Hf2 S2 Se1 Te1 in Pm (Pm order with 60% unlike pairs) was studied in rVV10 (remark: doubtful: the gap is so narrow that the bands may be crossed or inverted), where its computed band-gap energy equals 0.07 eV.